DFT results

crystal	system	method	remark	slab energy in excess of the bulk crystal and free O$_{2}$ at 0 K, divided by the total area of both surfaces [J/m^2]	excess energy over the bulk monoclinic (P21/c) polymorph and free O$_{2}$ molecules at 0 K [meV per cation]	E − E$_{min}$ (E$_{min}$: lowest energy found for this film) [meV per cation]
a free-standing (011) film of 8 cation layers cut from polar orthorhombic (Pca21) HfO2	polar axis c, with 1 × (O added as a peroxide) on each face per 37 Å² cell	r²SCAN+rVV10	not checked against measurements; includes the effect of the field from its faces' net charge; it may have no barrier to the lower form; only metastable	2.153	668.6	100